Simulation summary

KPbCl$_{3}$ in Pm$\bar{3}$m, cubic
functional: HSE06 hybrid DFT
calculated smallest direct band-gap energy E$_{g}$,dir: 2.66 eV
calculated electronic band gap E$_{g}$ with SOC included: 1.34 eV

emplectite BiCuS$_{2}$
functional: HSE06 hybrid DFT
calculated smallest direct band-gap energy E$_{g}$,dir: 1.47 eV
measured: band gap 1.65 eV (approximate value)

LiBiW$_{2}$O$_{8}$ in I$\bar{4}$, tetragonal
functional: HSE06 hybrid DFT
calculated smallest direct band-gap energy E$_{g}$,dir: 4.78 eV
calculated electronic band gap E$_{g}$ with SOC included: 3.69 eV
calculated density: 7.63 g cm⁻³
energy above the convex hull of competing phases: 46 meV atom⁻¹

B$_{2}$SeS$_{2}$ in R32, rhombohedral
functional: r2SCAN+rVV10
calculated smallest direct band-gap energy E$_{g}$,dir: 2.32 eV